DFT results

bare rutile TiO2(110), etch step *TiCl + HCl(g) → *TiCl-Cl + H (on 1 O) (HCl splitting its H-Cl bond; once the site has reacted with 1 HCl), 1.15 nm² cell / r2SCAN+rVV10 (remark: not checked against measurements; other bonds change too; sensitive to the slab's thickness) / ΔE from the separated reactants to the product -1.30 eV
3C-gallium phosphide, Ru$_{Ga}$ center, ground-state structure at each charge state q / DD-r2SCAN (remark: not checked against measurements) / V$_{rel}$ (q = +1, E$_{F}$ = VBM) -3.2 Å^3 / relaxation volume in charge state +1 with the Fermi level at the conduction band minimum -6.0 Å^3 / strain derivative of the defect formation energy, dE_f/dε, for biaxial tension in the (001) plane, q = +1, E$_{F}$ at the VBM 21 meV/% / first derivative of the defect formation energy with respect to tensile strain, [110] uniaxial stress, q = +1, Fermi level pinned at the top of the valence band 10 meV/%
IrO$_{2}$ (iridium oxide) (#136), Ge$_{Ir}$ center, rich limits from the elemental reference phases or the onset of spontaneous vacancy formation, neglecting secondary compound phases / optB86b-vdW on r2SCAN geometries (remark: not checked against measurements) / dissolution energy of Ge from bulk Ge (Ir-rich) -2.13 eV / dissolution energy of Ge from bulk Ge (O-rich) -4.97 eV
conversion of adsorbed Ru(acac)3 into adsorbed Ru(acac)2 plus adsorbed acac on Ru(0001) covered beforehand with 3.1 C$_{2}$H$_{5}$ per nm², 1.59 nm² cell, acac: acetylacetonate / rev-vdW-DF2 (remark: this method missed its lab check on clean surfaces' barriers; a lower path may have been missed; any barrier to entering the layer is left out; only an estimate, as no saddle converged) / apparent activation energy relative to the gas-phase reactant -1.22 eV